Simulation summary

We ran r²SCAN on r²SCAN+rVV10 geometries on a Cl atom (bonded to Hf; one of 4 alike) of intact adsorbed HfCl4 on Si0.5Ge0.5(100) with Si–OH and Ge–H on every dimer, alternating sides along the dimer row (θ = 0.82 nm⁻²) (remark: one random arrangement of the alloy) and found that its Bader charge of Cl (ground state) is -0.60 e, its Bader charge of Cl (with the core hole, counting its charge) is 0.11 e, its adsorbate's gain of Bader electrons with the core hole (which overstates the charge transfer) is 0.12 and its range of the initial-state Cl 2p3/2 shifts over the like atoms (highest less lowest) is 0.52 eV.

When a Cl atom (bonded to Ti; one of 4 alike) of intact adsorbed TiCl4 on AlN (10-10) face with all top aluminum sites singly occupied by NH2 and all top nitrogen sites singly occupied by hydrogen (θ = 1.08 nm⁻²) is calculated with r²SCAN on r²SCAN+rVV10 geometries, the Bader charge of Cl (ground state) is -0.54 e, the Bader charge of Cl (with the core hole, counting its charge) is 0.08 e, the adsorbate's gain of Bader electrons with the core hole (which overstates the charge transfer) is 0.22 and the range of the initial-state Cl 2p3/2 shifts over the like atoms (highest less lowest) is 0.15 eV.